First-principles data

According to PBEsol, monoclinic LiBO2 (P21/c, #14) (uniaxially strained by -2.25% along [001], zero transverse strain) has an electron effective mass m* of 0.62 m0.
At the PBEsol level, SnSi3O8 (Pmmm) (-1% biaxial strain in the (001) plane) shows a volume of 8.8 Å³ per atom.
Experiment gives unstrained Mn3SnC (perovskite, Pm-3m) a saturation moment per atom of 0.42 μB (ferromagnetic, per Mn atom). At the LAK level, Mn3SnC (Pm-3m) (-2% biaxial strain in the (001) plane) shows a magnetic moment per atom of 1.70 μB/atom.
According to PBEsol, cubic In3Cu (Pm-3m, #221) has a formation energy per atom of 0.17 eV/atom.
According to PET-OMAD-S (machine-learned potential), rhombohedral AuPt (R-3m, #166) (+1.6% biaxial strain parallel to (0001)) has an energy relative to the unstrained structure of 6.186 meV/atom and a mean in-plane stress (negative in compression) of 3.585 GPa.
According to WC, trigonal BiCuNF (P3m1, #156) has a formation energy per atom of -0.25 eV/atom.
According to PBE, HfTi7Si8 (Pm) (-0.8% uniaxial strain along [100]) has a volume of 15.2 Å³ per atom.
At the PBE+D3 level, In4TeSe2S (P3m1) (P3m1 order with 12% unlike pairs) (remark: doubtful: it includes the strain energy of another functional's geometry) shows an E_rel (reference: P3m1 ordering, 0% unlike pairs) of -0.110 meV/atom.
At the HSE06 level, a 2D form of NiCl2 shows a highest spin moment of any atom of 1.587 Bohr magnetons.
At the PBE level, Sc4N3F3 (C2) (-2% uniaxial strain along [100]) shows a hole conductivity effective mass (directional harmonic mean) of 3.045 m0.
According to PET-MAD-S 1.6 (machine-learned potential), ThCr2Si2-type Pd2BaAs2 (I4/mmm, #139) (+1.2% biaxial strain parallel to (001)) has a volume of 21.5 Å³ per atom.
According to LDA, rhombohedral Ga5Co2Ru3 (R-3m, #166) (-1.5% biaxial strain parallel to (0001)) has a theoretical band gap of 0.00 eV.
At the HSE06 level, a 2D form of BiSb3S6 (+0.8% in-plane biaxial strain) shows a theoretical E_g^dir of 1.495 eV.
Measurements on unstrained ZnS (phase not stated) find a hole mass of 0.58 m_e (300 K, zincblende and wurtzite not distinguished). According to PBE, 8H-ZnS (-0.5% biaxial strain parallel to (10-10)) has a hole conductivity effective mass (directional harmonic mean) of 0.400 m0, an energy relative to the unstrained structure of 0.579 meV/atom and a mean in-plane stress (negative in compression) of -0.659 GPa.
At the PBEsol level, orthorhombic SnAu6Ge (Pmm2, #25) (-0.8% biaxial strain parallel to (001)) (remark: doubtful) shows an energy relative to the unstrained structure of 0.656 meV/atom.
According to PBE, cubic PtHfSi (F-43m, #216) (+2% biaxial strain parallel to (110)) has a static ε_r of 20.1.
According to PBE, trigonal ZnMg2O3 (P-3m1, #164) ([0001] axis strained uniaxially by +2%) has a hole conductivity effective mass (directional harmonic mean) of 1.076 m0, an energy relative to the unstrained structure of 3.300 meV/atom and a tension-positive uniaxial stress of 5.673 GPa.
According to HSE06, orthorhombic Al2YLuO6 (Imm2, #44) has a theoretical band gap of 6.23 eV.
At the PBEsol level, tetragonal Al2CoRu (P4/mmm, #123) shows a DOS near E_F (about ±0.2 eV) of 0.579 states/eV per atom and a mean Fermi speed of 3.792 10⁵ m/s.
According to rVV10, rhombohedral GaAsP2S6 (R3, #146) has a formation energy per atom of -0.29 eV/atom.
At the PBE level, MgCdZnTe3 (P3m1) (-0.5% biaxial strain in the (0001) plane) shows a strain along the (0001) plane normal of 0.351 %.
At the PBE+rVV10L level, cubic NaK2AsCl6 (Fm-3m, #225) (external pressure of 4 GPa) shows an electron effective mass m* of 0.50 m0.
At the PBEsol level, rhombohedral VLiSe2 (R-3m, #166) (external pressure of 2 GPa) shows a volumetric strain of -3.267 %.
At the PBE level, tetragonal MoPbBa2O6 (P4/mmm, #123) shows a DOS near E_F (about ±0.2 eV) of 0.362 states/eV per atom and a spin polarization ratio near the Fermi energy of 58.66 %.